We ran PET-OMat-S (machine-learned potential) on monoclinic Cd3ZnS2Se2 (space group Pm, no. 6) and found that its average volume per atom is 26.4 Å³ per atom.